amorphous Ge45As17Se38 / r²SCAN+rVV10 (remark: a learned potential made the glass) / harmonic specific heat at 500 K: 0.324 J/g·K / harmonic specific heat at 600 K: 0.326 J/g·K
Ge0.27As0.2Te0.53 glass / r²SCAN+rVV10 (remark: a learned potential made the glass) / harmonic specific heat at 500 K: 0.241 J/g·K / harmonic specific heat at 600 K: 0.242 J/g·K
Ge0.5Ta0.5O2.25 glass / r²SCAN+rVV10 (remark: a learned potential made the glass) / harmonic specific heat at 100 K: 0.155 J/g·K / harmonic specific heat at 150 K: 0.226 J/g·K / harmonic specific heat at 200 K: 0.282 J/g·K / harmonic specific heat at 250 K: 0.325 J/g·K / harmonic specific heat at room temperature: 0.358 J/g·K / harmonic specific heat at 400 K: 0.403 J/g·K
SiLaAlOxNy glass (Si:La:Al = 81:14:5, O:N = 81:19) / r²SCAN+rVV10 (remark: a learned potential made the glass) / harmonic specific heat at 100 K: 0.211 J/g·K / harmonic specific heat at 150 K: 0.332 J/g·K / harmonic specific heat at 200 K: 0.434 J/g·K / harmonic specific heat at 250 K: 0.520 J/g·K / harmonic specific heat at room temperature: 0.591 J/g·K / harmonic specific heat at 400 K: 0.698 J/g·K